DFT results

the reaction cyclo[CH(O)CHCHCHCH]* + O* → cyclo[CCHCH(O)CHCH]* + OH* on Ru(10-11) by rev-vdW-DF2 (remark: not checked against measurements) => ΔE of reaction with adsorbates at infinite separation 0.54 eV
otherwise clean Si(001)-2×1, strained by −3.0% in its plane, reaction BH2* → BH* + H* (decomposition of an adsorbed fragment; the group's H moves to a surface Si atom that is three or more bonds from its site, and its B atom bonds to a surface Si atom that is two bonds from its site) at the two atoms of one dimer (Si-BH2 and Si-H), 2.22 nm² cell by r²SCAN+rVV10 (remark: this method missed its lab check on barriers; a state with two lone dangling bonds may have a lower, spin-polarized form; the surface rearranged as it relaxed) => activation energy 1.82 eV, reverse reaction barrier 2.30 eV